DFT results

Crystal	Theory	Remark	Work of separation [J/m²]
Au(111) (Fm-3m) grown on CaO(100) (Fm-3m)	r²SCAN+rVV10	this method failed a lab check: work of separation	0.786
ZrSiS(001) (P4/nmm) grown on MgI2(0001) (P-3m1)	r²SCAN+rVV10	this method failed a lab check: work of separation	0.265